First-principles data

With r2SCAN + SOC, we obtain for holes in wurtzite ZnTe in P63mc a maximum power factor per unit relaxation time (PF/τ) for Seebeck magnitudes ≥ 100 μV/K at 300 K of 4.6 ×10¹⁰ W/(m K² s).